First-principles data

| formula | space group | case | theory | peak n-type ZT at 900 K with the lattice thermal conductivity scaled from 300 K |
|---|---|---|---|---|
| orthorhombic ordered MgTe₀.₂₅Se₀.₇₅ | Pmn2₁ | temperature: 900, bands: hse06, carriers: electrons, doping: 19 | derived from AMSET without the carriers' screening of phonons (r2SCAN's bands fitted to HSE06's, with spin-orbit coupling), and from the phonons' Boltzmann equation (r2SCAN+rVV10) | 0.124 |
| tetragonal ordered Cd₀.₂Zn₀.₈Se | I4̄ | temperature: 300 | derived from AMSET without the carriers' screening of phonons (r2SCAN's bands fitted to HSE06's, with spin-orbit coupling), and from the phonons' Boltzmann equation (r2SCAN+rVV10) | 0.175 |
| orthorhombic BeIn₂O₄ | Pnma | - | derived from AMSET without the carriers' screening of phonons (r2SCAN's bands fitted to HSE06's, with spin-orbit coupling), and from the phonons' Boltzmann equation (r2SCAN) | 0.050 |
| wolframite-type MgWO4 | P2/c | - | derived from AMSET without the carriers' screening of phonons (r2SCAN's bands fitted to HSE06's, with spin-orbit coupling), and from the phonons' Boltzmann equation (r2SCAN+U) | 0.0538 |
| SrY2O4 | Pnma | - | derived from AMSET without the carriers' screening of phonons (r2SCAN's bands fitted to HSE06's, with spin-orbit coupling), and from the phonons' Boltzmann equation (r2SCAN) | 0.109 |
| monoclinic Al₂Ge₂O₇ | C2/c | - | derived from AMSET without the carriers' screening of phonons (r2SCAN's bands fitted to HSE06's, with spin-orbit coupling), and from the phonons' Boltzmann equation (r2SCAN) | 0.049 |
| tetragonal RbLaS₄ | P4/nbm | - | derived from AMSET without the carriers' screening of phonons (r2SCAN's bands fitted to HSE06's, with spin-orbit coupling), and from the phonons' Boltzmann equation (r2SCAN) | 1.273 |
| rhombohedral ZnGaPS | R3m | - | derived from AMSET without the carriers' screening of phonons (r2SCAN's bands fitted to HSE06's, with spin-orbit coupling), and from the phonons' Boltzmann equation (r2SCAN+rVV10) | 0.274 |
| tetragonal CuBe₂AlTe₄ | I4̄2m | - | derived from AMSET without the carriers' screening of phonons (r2SCAN's bands fitted to HSE06's, with spin-orbit coupling), and from the phonons' Boltzmann equation (r2SCAN+rVV10) | 0.588 |
| La3CuSnSe7 | P63 | - | derived from AMSET without the carriers' screening of phonons (r2SCAN's bands fitted to HSE06's, with spin-orbit coupling), and from the phonons' Boltzmann equation (r2SCAN+rVV10) | 0.58 |
| ZnSb2O6 | P42/mnm | - | derived from AMSET without the carriers' screening of phonons (r2SCAN's bands fitted to HSE06's, with spin-orbit coupling), and from the phonons' Boltzmann equation (r2SCAN) | 0.0392 |
| orthorhombic Ac₃InS₆ | Cmc2₁ | - | derived from AMSET without the carriers' screening of phonons (r2SCAN's bands fitted to HSE06's, with spin-orbit coupling), and from the phonons' Boltzmann equation (r2SCAN+rVV10) | 0.19 |
| monoclinic La₂Mo₃O₁₂ | C2/c | - | derived from AMSET without the carriers' screening of phonons (r2SCAN's bands fitted to HSE06's, with spin-orbit coupling), and from the phonons' Boltzmann equation (r2SCAN+U) | 0.0807 |
| Ca2Bi2Se5 | P-3m1 | - | derived from AMSET without the carriers' screening of phonons (r2SCAN's bands fitted to HSE06's, with spin-orbit coupling), and from the phonons' Boltzmann equation (r2SCAN+rVV10) | 0.398 |
| monoclinic YBi₃S₆ | P2₁/m | - | derived from AMSET without the carriers' screening of phonons (r2SCAN's bands fitted to HSE06's, with spin-orbit coupling), and from the phonons' Boltzmann equation (r2SCAN+rVV10) | 0.263 |
| rhombohedral Mg₃In₂Se₆ | R3̄m | temperature: 900, bands: hse06, carriers: electrons, doping: 19 | derived from AMSET without the carriers' screening of phonons (r2SCAN's bands fitted to HSE06's, with spin-orbit coupling), and from the phonons' Boltzmann equation (r2SCAN+rVV10) | 0.196 |
| schafarzikite-type ZnSb₂O₄ | - | - | derived from AMSET without the carriers' screening of phonons (r2SCAN's bands fitted to HSE06's, with spin-orbit coupling), and from the phonons' Boltzmann equation (r2SCAN) | 0.41 |